DFT results

slab model of the orthorhombic Pca21 ZrO₂ (010) surface (free-standing, 6 cation layers), bulk P along [001], HCl surface density of 2 per 27 Å² on each of the two faces
functional: PBEsol on r2SCAN+rVV10 geometries
remark: not checked against measurements
E_surf (mean of both faces, relative to the crystal and free HCl at 0 K): -0.31 J m-2
energy above the monoclinic bulk (space group P21/c), with HCl referenced to the free molecule at 0 K: -34.6 meV per cation
energy of the uncleaved crystal above the bulk monoclinic phase (space group P21/c): 52.3 meV per cation
E_ads per HCl on the clean slab (negative if exothermic): -1.691 eV

a free-standing (-111) film of 5 cation layers cut from monoclinic (P21/c) Hf0.5Zr0.5O2, Hf and Zr in alternate planes, with 3 NH3 taken up on each face per 44 Å² cell
functional: one-shot HSE06 on r2SCAN+rVV10 orbitals and geometries
remark: not checked against measurements
E_surf (mean of both faces, relative to the crystal and free NH3 at 0 K): 0.29 J m-2
energy above the monoclinic bulk (space group P21/c), with NH₃ referenced to the free molecule at 0 K: 78.6 meV per cation
E_ads per NH₃ on the clean slab (negative if exothermic): -0.728 eV

free-standing (101) slab of tetragonal (P42/nmc) HfO₂ with 5 cation layers, hkl in the 3.6 × 3.6 × 5.2 Å cell setting, O → 2 F substitution at a coverage of 4 per 45 Å² on each surface
functional: r2SCAN+rVV10
remark: not checked against measurements; it may have no barrier to the lower form; only metastable
E_surf (mean of both faces, relative to the crystal and free HF and H2O at 0 K): -0.95 J m-2
energy with respect to the bulk monoclinic (P21/c) phase and isolated HF and H₂O molecules at 0 K: -137.6 meV per cation
ΔE per O → 2 F exchange vs. the bare slab (HF in, H₂O out, negative if favorable): -1.749 eV
relative energy (vs. this slab's lowest-energy structure found): 66 meV per cation
magnitude of the vacuum-level step across the film: 0.00 eV
change in ionization potential relative to the bare film (from the bulk VBM, averaged over both surfaces): 2.11 eV